Calculated properties

r2SCAN meta-GGA run on Pt6Zn8Ga (#148) finished: wavelength (dip in reflectance) = 530 nm, reflectance (dip in reflectance) = 54 %
HSE06 hybrid DFT run on KMnBi (P4/nmm) finished: theoretical band gap = 1.20 eV
r2SCAN+U run on NpCl3 (#176) finished: mean Bader charge (Np) = 2.13 e, mean Bader charge (Cl) = -0.71 e
r2SCAN meta-GGA run on MnRu4Al3 (Pmmm) finished: wavelength (dip in reflectance) = 480 nm, reflectance (dip in reflectance) = 42 %
r2SCAN meta-GGA run on HfZrSi4 (#38) finished: reflectance (450 nm) = 52 %, reflectance (550 nm) = 53 %, reflectance (633 nm) = 53 %, reflectance (650 nm) = 53 %
r2SCAN meta-GGA run on Tm2NiSn6 (#65) finished: width of hyperbolic range = 0.00 eV, mean interband ε2 from 800 to 2500 nm = 40
r2SCAN+rVV10 run on NaGaSeS (#24) finished: electron effective mass = 0.27 m_e
r2SCAN meta-GGA run on Y2Ru5AlSi2 (#127) finished: unscreened plasma energy of free electrons = 3.36 eV, least unscreened plasma energy over polarisations = 2.48 eV, lowest plasmon = 19.40 eV, sunlight absorbed by an opaque piece = 51 %, daylight through a 10 nm film = 30 %, width of hyperbolic range = 0.00 eV
r2SCAN+rVV10 run on Ce(H2PO2)3·H2O (#2) finished: elastic constant (C11) = 70.8 GPa, elastic constant (C12) = 15.9 GPa, elastic constant (C13) = 11.2 GPa, elastic constant (C22) = 45.0 GPa, elastic constant (C23) = 15.3 GPa, elastic constant (C33) = 49.0 GPa
r2SCAN+rVV10 run on Ag2AuAsTe4 (#10) finished: reflectance (450 nm) = 69 %, reflectance (550 nm) = 69 %, reflectance (633 nm) = 68 %, reflectance (650 nm) = 67 %
r2SCAN meta-GGA run on RbPbCu2F8 (#82) finished: magnetisation = 0.068 T, spin polarisation at Fermi level = 100 %
r2SCAN meta-GGA run on Zr3Ag4 (#139) finished: states at the Fermi level = 0.41 per eV per atom
r2SCAN+rVV10 run on NiSb2F8·6H2O (#14), 121Sb nuclear gamma resonance (NGR) spectrum finished: isomer shift against InSb (Sb) = -6.47 mm/s, quadrupole coupling (Sb) = 15.65 mm/s, field gradient Vzz (Sb) = -35.7 ×10²¹ V/m², field gradient's asymmetry (Sb) = 0.05
r2SCAN meta-GGA run on Y2Sc2Ge2C (#139) finished: field gradient Vzz (Y) = -9.23 ×10²¹ V/m², field gradient's asymmetry (Y) = 0.00, field gradient Vzz (Sc) = -11.9 ×10²¹ V/m², field gradient's asymmetry (Sc) = 0.01, quadrupole coupling size (Sc) = 63.5 MHz, highest NQR line (Sc) = 13.6 MHz
r2SCAN+U+rVV10 run on Ni(UO2)2(PO4)2·12H2O (#2) finished: elastic constant (C44) = 10.6 GPa, elastic constant (C55) = 10.9 GPa, elastic constant (C66) = 13.1 GPa, elastic constant (C14) = 1.5 GPa, elastic constant (C15) = -1.0 GPa, elastic constant (C16) = -4.4 GPa
r2SCAN meta-GGA run on Mg12In3Ga (P4/mmm) finished: colour CIELAB (L*) = 92, colour CIELAB (a*) = 2, colour CIELAB (b*) = 0.00, colour CIELAB (C*) = 2